Computed values

MS-PBEl predicts that the Heᵢ⁰ defect in CuPSr (space group P-6m2, hexagonal) (pure-element reservoirs, 24-atom supercell) (remark: doubtful: it includes the strain energy of another functional's geometry) has a formation energy of 1.15 eV. DFT-HSE06 gives the Hf_Ca defect (16-fold site) in Au₂Ca₃Ga₇ (space group C2/m, monoclinic) (1/9 substitution) a density of states N(E) averaged over approximately E_F ± 0.4 eV of 0.289 states/eV per atom. r2SCAN+SOC predicts that As substituting for Ge (next to 4 Si) in GeSi3 (space group Pm) (1 in 8) has a substitutional energy of 0.38 eV. DFT-PBEsol predicts that a neutral Ga-on-B antisite in Ga4BAs5 (space group I-4) (40-atom cell, from the pure elements) (remark: doubtful) has a formation energy of -0.62 eV. PBEsol+DMFT predicts that the V_S⁰ defect (site 2 of 3) in InS₆Ti₃ (space group P-3m1, trigonal) (30 atoms per supercell) (remark: doubtful: differences from other cells or methods may come from unequal k-meshes, smearings or other settings) has a maximum dynamically screened moment of a d shell in the paramagnetic state of 0.297 μ_B and an instantaneous d-shell moment (maximum over sites) of 1.521 μ_B. DFT-r2SCAN predicts that the (100) surface of TlSe-type In₀.₅Ga₀.₅Te (16.5-Å-thick slab) has a conduction band minimum below the vacuum level of 4.84 eV. HISS gives an ultrathin sheet of Cl₂Ni (space group P6₃mc, hexagonal) (2L) (remark: doubtful) a CBM effective mass of 1.30 mₑ. DFT-r2SCAN gives the Cu_Mg defect (site 2 of 2) in ordered Mg₀.₂₅Cd₀.₃₇₅Zn₀.₃₇₅S (space group Pm, monoclinic) (1/4 substitution) (remark: doubtful: the moment doesn't fit the electron count, so bands are partly filled on this k-mesh) a total spin moment m_s of the cell of 0.824 μ_B and a largest single-site spin moment (m_max) of 0.355 μ_B. GW (G0W0 from r2SCAN) gives a (001) film of NaSbS2 (about 11 Å thick) a computed band gap of 1.46 eV. DFT-PBEsol predicts that Co4Si3Ge (space group Cm) has a density of states N(E) averaged over approximately E_F ± 0.4 eV of 0.581 states/eV per atom and an E_mix (ref. CoGe and CoSi, both C2/m) of 7.281 meV atom⁻¹. DFT-HSE06 gives La substituting for V in A15 V3Ge (space group Pm-3n) (1 in 24) (remark: doubtful: the cell isn't fully relaxed) a density of states N(E) averaged over approximately E_F ± 0.4 eV of 0.640 states/eV per atom. HISS predicts that In4Ga4As3Sb5 (space group P1) (remark: doubtful) has a computed largest E_g near the Fermi energy of 0.467 eV and a computed energy gap between occupied and unoccupied states of 0.467 eV.